First-principles data

the Wannier-Mott model (on r2SCAN's masses and permittivity) gives Ga2TeS2 [I41md, #109] a Wannier–Mott exciton Rydberg energy Ry* of 0.0887 eV and an exciton Bohr radius (Wannier-Mott model) of 13.2 Å.